{"formula": "AbA-BcB-AbA-stacked 3-layer WS2", "case": "sites lettered from the bottom, anions in capitals, in an applied vertical field D/ε0, positive upward, atoms held fixed, steps are vacuum above minus below, without the applied field's own drop", "xc": "rev-vdW-DF2", "remark": "not checked against measurements", "electrostatic potential step at -2 V/nm [mV]": -3118.5, "electrostatic potential step at -1 V/nm [mV]": -1559.0, "electrostatic potential step at -0.4 V/nm [mV]": -623.7, "electrostatic potential step at 0 V/nm [mV]": 0.0, "electrostatic potential step at 0.4 V/nm [mV]": 623.7, "electrostatic potential step at 1 V/nm [mV]": 1559.0}